DFT results

We ran PBEsol on the band of the bend of OH bonded to Hf and Si (one mode per cell) at the reacting site before the step O-HfCl3* + N2H4 → O-HfCl2(NHNH2)* + HCl (earlier: HfCl4 binds at O-H and loses Cl as HCl) on α-cristobalite SiO2(101) with a single-silanol density of 4.9 nm⁻² (simulation cell of 1.6 nm²) (remark: such values missed their lab check in r2SCAN+rVV10) and found that its harmonic wavenumber is 1152 cm⁻¹.
We ran rev-vdW-DF2 on the band of the symmetric Si-C stretch of CH3 bonded to Si (one mode per cell) at the reacting site after the step SiMe3Cl → SiMe3* + Cl* on clean silicon (100) surface with p(2×2) dimer buckling (simulation cell of 1.2 nm²) (remark: the product may have lower forms) and found that its harmonic wavenumber is 600 cm⁻¹.